Calculated properties

Crystal	Symmetry	Method	Remark	Magnetization M [μ_B/atom]
Rb$_{22}$Zn$_{5}$As$_{10}$O	No. 2	r2SCAN+rVV10	-	0.0
Li5BiMgSn5O16	C222_1	r2SCAN	-	0.0
Zr2MoCN	P4/nmm	r2SCAN	-	0.0
GaS	No. 160	rev-vdW-DF2	-	0.0
Cu$_{5}$O$_{5}$N	No. 2	r2SCAN+U+rVV10	-	0.0
Ag$_{32}$OsO$_{2}$(N$_{2}$SO$_{2}$)$_{7}$N$_{2}$	No. 1	r2SCANh	the magnetic order is undecided	0.0
MnN	No. 216	r2SCAN+rVV10	-	0.0
Y$_{2}$MnIrO$_{6}$	No. 14	HSE06	-	0.0
Cu6Ge5O14(BO3)F	P1	r2SCAN+U	-	0.0
KGa$_{2}$TiSbO$_{8}$	No. 84	r2SCAN	-	0.0
KC2Sb	Cmcm	r2SCAN	-	0.0
Ba$_{2}$PtGe$_{2}$Si	No. 25	r2SCAN+rVV10	-	0.0